Mo in place of one Sc atom 4.9 Å below the Al/Sc-terminated Al3Sc(111) surface by BEEF-vdW on rescaled rev-vdW-DF2 geometries (remark: the same calculation in rev-vdW-DF2 missed its lab check on pure metals) => Mo_Sc defect formation energy with chemical potentials from solid Mo and solid Sc 1.30 eV
C_Si in RhSi(011) (MnP type, Si termination, depth 4.2 Å), axes b < a < c by r²SCAN+rVV10 on rescaled rev-vdW-DF2 geometries (remark: the same calculation in rev-vdW-DF2 missed its lab check on pure metals) => E_sub (C from CH4(g) − 2 H2(g), Si to Si(s)) 5.28 eV
P in place of one Rh atom 4.5 Å below the stepped Rh(211) surface by BEEF-vdW on rescaled rev-vdW-DF2 geometries (remark: the same calculation in rev-vdW-DF2 missed its lab check on pure metals) => E_subst for P replacing Rh, with μ(P) = E(PH3, gas) − (3/2)E(H2, gas) and μ(Rh) = E(solid Rh) per atom -0.24 eV
Ag filling a single Ni vacancy 4.4 Å beneath the δ-Ni2Si(100) surface with Ni termination, axes b < a < c by r²SCAN+rVV10 on rescaled rev-vdW-DF2 geometries (remark: the same calculation in rev-vdW-DF2 missed its lab check on pure metals; the clean slab may be magnetic) => substitution energy of Ag for Ni relative to solid Ag and ferromagnetic bulk Ni 1.85 eV
substitutional Ti at the Rh site 0.2 Å below the Al/Rh-terminated RhAl(110) surface by r²SCAN+rVV10 on rescaled rev-vdW-DF2 geometries (remark: the same calculation in rev-vdW-DF2 missed its lab check on pure metals) => Ti_Rh defect formation energy with chemical potentials from solid Ti and solid Rh 1.70 eV, E_segr from a like site at 4.3 Å depth to this site (negative if exothermic) -0.84 eV
Si-terminated NbSi2(10-12) slab with As substituted at one Si site 0.4 Å below the surface by RPBE on rescaled rev-vdW-DF2 geometries (remark: the same calculation in rev-vdW-DF2 missed its lab check on pure metals) => E_subst for As replacing Si, with μ(As) = E(AsH3, gas) − (3/2)E(H2, gas) and μ(Si) = E(solid Si) per atom -1.19 eV, E_segr from a like site at 4.1 Å depth to this site (negative if exothermic) -1.18 eV
Ag-substituted Ru(10-10) (one host atom replaced in the top layer) by RPBE on rescaled rev-vdW-DF2 geometries (remark: the same calculation in rev-vdW-DF2 missed its lab check on pure metals) => Ag_Ru defect formation energy with chemical potentials from solid Ag and solid Ru 0.07 eV, E_segr from a like site at 4.6 Å depth to this site (negative if exothermic) -1.72 eV
single I dopant replacing a host atom 3.9 Å under the Pd(100) surface by r²SCAN+rVV10 on rescaled rev-vdW-DF2 geometries (remark: the same calculation in rev-vdW-DF2 missed its lab check on pure metals) => I_Pd defect formation energy with chemical potentials fixed by gas-phase HI minus ½ H2 for I and the elemental solid for Pd 0.29 eV
single Ta dopant replacing a host atom 4.6 Å under the Pt(111) surface by BEEF-vdW on rescaled rev-vdW-DF2 geometries (remark: the same calculation in rev-vdW-DF2 missed its lab check on pure metals) => Ta_Pt defect formation energy with chemical potentials from solid Ta and solid Pt -3.52 eV
single Ag dopant replacing a host atom 1.2 Å under the Cu(110) surface by RPBE on rescaled rev-vdW-DF2 geometries (remark: the same calculation in rev-vdW-DF2 missed its lab check on pure metals) => Ag_Cu defect formation energy with chemical potentials from solid Ag and solid Cu 0.25 eV, E_segr from a like site at 3.7 Å depth to this site (negative if exothermic) -0.16 eV
Ru substituted at the Ti position in non-crystalline Ti42Si8N50, mean over sites by PBEsol on r²SCAN geometries (remark: not checked against measurements; a learned potential made the glass) => ΔE_sub, reference: bulk Ru, bulk Ti 2.78 eV
single H dopant replacing a host atom 4.4 Å under the W(110) surface, H sits at the side of the vacancy, whose formation is included by r²SCAN+rVV10 on rescaled rev-vdW-DF2 geometries (remark: the same calculation in rev-vdW-DF2 missed its lab check on pure metals) => substitution energy (H taken from gaseous ½ H2, W returned to solid W) 3.28 eV
S_Ni in FM Ni(100) (site depth 1.7 Å), S relaxes off the site by BEEF-vdW on rescaled rev-vdW-DF2 geometries (remark: the same calculation in rev-vdW-DF2 missed its lab check on pure metals; metastable, as the impurity lies over 1 eV lower away from the site) => substitutional defect formation energy E_f (μ_S from gas-phase H2S minus H2, μ_Ni from the ferromagnetic elemental solid) 0.30 eV, E_segr from a like site at 5.2 Å depth to this site (negative if exothermic) -0.25 eV
one Cl atom filling a single Si vacancy 0.4 Å beneath the Sc-terminated (010) facet of ScSi, axes c < a < b, Cl relaxes off the site by rev-vdW-DF2 (remark: this method missed its lab check on pure metals) => Cl_Si defect formation energy with chemical potentials fixed by gas-phase HCl minus ½ H2 for Cl and the elemental solid for Si -1.13 eV
Ga-doped stepped Ir(211) (one dopant atom on the Ir site 2.2 Å below the surface) by r²SCAN+rVV10 on rescaled rev-vdW-DF2 geometries (remark: the same calculation in rev-vdW-DF2 missed its lab check on pure metals) => E_subst for Ga replacing Ir, with μ(Ga) = E(GaH3, gas) − (3/2)E(H2, gas) and μ(Ir) = E(solid Ir) per atom -2.43 eV, E_segr from a like site at 4.6 Å depth to this site (negative if exothermic) -0.55 eV
Ru in place of one N atom 2.1 Å below the TiN(100) surface, Ru relaxes off the site by r²SCAN+rVV10 on rescaled rev-vdW-DF2 geometries (remark: the same calculation in rev-vdW-DF2 missed its lab check on pure metals) => substitution energy (Ru taken from solid Ru, N returned to gaseous NH3 minus 3/2 H2) 7.12 eV, E_segr from a like site at 4.3 Å depth to this site (negative if exothermic) -0.61 eV
one Pt atom filling a single Ru vacancy 1.3 Å beneath the Al-terminated (100) facet of RuAl by BEEF-vdW on rescaled rev-vdW-DF2 geometries (remark: the same calculation in rev-vdW-DF2 missed its lab check on pure metals) => Pt_Ru defect formation energy with chemical potentials from solid Pt and solid Ru -0.76 eV, E_segr from a like site at 4.3 Å depth to this site (negative if exothermic) 0.49 eV
N_Si in IrSi(011) (Si-terminated, top-plane site), axes b < a < c by r²SCAN+rVV10 on rescaled rev-vdW-DF2 geometries (remark: the same calculation in rev-vdW-DF2 missed its lab check on pure metals) => E_subst for N replacing Si, with μ(N) = E(NH3, gas) − (3/2)E(H2, gas) and μ(Si) = E(solid Si) per atom 3.94 eV, E_segr from a like site at 4.5 Å depth to this site (negative if exothermic) -1.57 eV
In_Ni defect 0.5 Å beneath the Ni/Si-terminated (111) surface of NiSi, axes b < a < c by BEEF-vdW on rescaled rev-vdW-DF2 geometries (remark: the same calculation in rev-vdW-DF2 missed its lab check on pure metals; a host atom moved far off its site) => substitution energy of In for Ni (In referenced to gas-phase InH3 minus 3/2 H2, Ni to ferromagnetic bulk Ni) -1.40 eV
Ir substituted at the Ta position in non-crystalline Ta4N5, mean over sites by r2SCAN (remark: not checked against measurements; a learned potential made the glass) => ΔE_sub, reference: bulk Ir, bulk Ta 2.30 eV
Ir substituted at the W position in non-crystalline W2N, mean over sites by r2SCAN (remark: not checked against measurements; a learned potential made the glass) => ΔE_sub, reference: bulk Ir, bulk W -0.57 eV
Ni in place of one Mo atom 4.1 Å below the Si-terminated Mo3Si(110) surface by RPBE on rescaled rev-vdW-DF2 geometries (remark: the same calculation in rev-vdW-DF2 missed its lab check on pure metals) => substitutional formation energy referenced to ferromagnetic solid Ni and to solid Mo 1.09 eV
Ru in place of one Al atom 4.0 Å below the Al-terminated Al3Ti(110) surface by rev-vdW-DF2 (remark: this method missed its lab check on pure metals) => Ru_Al defect formation energy with chemical potentials from solid Ru and solid Al 0.81 eV
one substitutional oxygen atom on the molybdenum sublattice 1.2 Å below the hexagonal MoSi2(10-11) surface terminated by silicon, O relaxes off the site by rev-vdW-DF2 (remark: this method missed its lab check on pure metals) => substitution energy ΔE_sub (O reservoir: H2O gas minus H2, Mo reservoir: solid Mo) 0.85 eV, E_segr from a like site at 4.6 Å depth to this site (negative if exothermic) -2.17 eV
single As-for-Co substitution in the surface plane of CoSi2(110) with mixed Co/Si termination by RPBE on rescaled rev-vdW-DF2 geometries (remark: the same calculation in rev-vdW-DF2 missed its lab check on pure metals) => substitution energy of As for Co (As referenced to gas-phase AsH3 minus 3/2 H2, Co to ferromagnetic bulk Co) -0.07 eV, E_segr from a like site at 3.8 Å depth to this site (negative if exothermic) -2.03 eV
Mn in place of one Mo atom 2.3 Å below the stepped Mo(321) surface by rev-vdW-DF2 (remark: this method missed its lab check on pure metals) => substitution energy E_sub (references: gas-phase Mn atom, bulk solid Mo) -3.42 eV
Ru in place of one N atom 2.4 Å below the N-terminated ε-TaN(10-11) surface, Ru relaxes off the site by RPBE on rescaled rev-vdW-DF2 geometries (remark: the same calculation in rev-vdW-DF2 missed its lab check on pure metals; metastable, as a structure with a displaced host atom lies over 1 eV lower) => substitution energy (Ru taken from solid Ru, N returned to gaseous NH3 minus 3/2 H2) 5.61 eV, E_segr from a like site at 4.8 Å depth to this site (negative if exothermic) -0.47 eV
substitutional As at the Ti site 4.2 Å below the Al-terminated γ-TiAl(110) surface, indices of the four-atom cell by rev-vdW-DF2 (remark: this method missed its lab check on pure metals) => E_subst for As replacing Ti, with μ(As) = E(AsH3, gas) − (3/2)E(H2, gas) and μ(Ti) = E(solid Ti) per atom -0.76 eV
substitutional Ti on one Al site 2.3 Å below the Al-terminated θ-CuAl2(001) surface by RPBE on rescaled rev-vdW-DF2 geometries (remark: the same calculation in rev-vdW-DF2 missed its lab check on pure metals) => Ti_Al defect formation energy with chemical potentials from solid Ti and solid Al -0.15 eV, E_segr from a like site at 4.7 Å depth to this site (negative if exothermic) 0.13 eV
Ag_Al defect 4.4 Å beneath the Al/Ir-terminated (110) surface of IrAl by BEEF-vdW on rescaled rev-vdW-DF2 geometries (remark: the same calculation in rev-vdW-DF2 missed its lab check on pure metals) => Ag_Al defect formation energy with chemical potentials from solid Ag and solid Al 3.40 eV
P in place of one Si atom 0.6 Å below the Si-terminated C54-TiSi2(111) surface, axes a < b < c by RPBE on rescaled rev-vdW-DF2 geometries (remark: the same calculation in rev-vdW-DF2 missed its lab check on pure metals; the clean surface is partly reconstructed) => E_subst for P replacing Si, with μ(P) = E(PH3, gas) − (3/2)E(H2, gas) and μ(Si) = E(solid Si) per atom -0.59 eV, E_segr from a like site at 4.4 Å depth to this site (negative if exothermic) -0.48 eV
single I dopant replacing a host atom 4.5 Å under the Ti(0001) surface by BEEF-vdW on rescaled rev-vdW-DF2 geometries (remark: the same calculation in rev-vdW-DF2 missed its lab check on pure metals; magnetic, but relaxed without spin) => I_Ti defect formation energy with chemical potentials fixed by gas-phase HI minus ½ H2 for I and the elemental solid for Ti 0.69 eV